Calculations on the Cu_Cr defect in Z-phase CrNbN (doped with 12.5% copper and biaxially strained by -1.2% in the (001) plane) with DFT-PBE yield a lattice parameter along the a axis of 2.986 Å, a cell parameter along the c axis of 7.457 Å, a ⟨dNN⟩ at the dopant site of 2.273 Å and a volume change per atom of 0.578 %.

Calculations on a (110)-oriented MoGeSi surface in I4mm, No. 107 (6.9 Å thick) with DFT-r2SCAN yield a work function φ of 4.19 eV.

With DFT-PBE, we obtain for the Zr_Y defect in YScCo4B4 (yttrium scandium cobalt boride) in P4/mmm, No. 123 (substitution level 1/4) a lattice parameter along the a axis of 3.504 Å, a cell parameter along the c axis of 8.830 Å, a mean dopant-site bond length (CN = 16) of 2.851 Å and a volume change per atom of -1.907 %.

With rSCAN, we obtain for the Bi_Pb defect in PbCdS2 (lead cadmium sulfide) in R-3m, No. 166 (substitution level 1/7) a calculated largest spacing between adjacent energy levels near the Fermi level of 1.093 eV and a calculated HOMO-LUMO gap of 0.000 eV.

With DFT-HSE06, we obtain for the neutral V_In defect (site 3 of 4) in ordered InP0.75Sb0.25 in P3m1, No. 156 (supercell of 32 atoms) (remark: doubtful: the moment doesn't fit the electron count, so bands are partly filled on this k-mesh) a calculated HOMO-LUMO gap of 0.000 eV, a total magnetic moment per cell of 2 μ_B and a maximum local spin moment of 0.433 μ_B.

Calculations on the (100) surface of θ-Al2O3 in C2/m (11.6 Å film) with BLYP yield an ionisation energy of 6.77 eV.

With DFT-PBEsol, we obtain for MnIr3Si4 in R3 an atomic volume of 12.8 Å3/atom.

With AM05, we obtain for the neutral V_Ge defect (next to 4 Si) in SnSi2Ge3 in I-4m2, No. 119 (supercell of 54 atoms) a calculated HOMO-LUMO gap of 0.000 eV.

Calculations on the neutral V_As defect (4-fold site) in RbZn4As3 (rubidium zinc arsenide) in P4/mmm, No. 123 (supercell of 32 atoms) with DFT-PBEsol (remark: doubtful: the moment doesn't fit the electron count, so bands are partly filled on this k-mesh) yield a total magnetic moment per cell of 0.683 μ_B and a maximum local spin moment of 0.041 μ_B.

With r2SCAN+D3(BJ), we obtain for intermetallic YTh3 in Pm-3m, No. 221 a near-Fermi-level density of states (DOS, window half-width ≈ 0.4 eV) of 1.478 states/eV per atom.

Calculations on a (10-10)-oriented surface of LiCaP (lithium calcium phosphide) in P-62m, No. 189 (6.0 Å thick) with DFT (LDA) (remark: doubtful: it includes the strain energy of another functional's geometry) yield a specific surface energy of 1.18 J m-2.

With DFT-PBEsol, we obtain for Te substituting for As in Al4SbAs3 in P-43m (1 in 12) (remark: doubtful) a total magnetic moment per cell of 0.035 μ_B and a maximum local spin moment of 0.000 μ_B.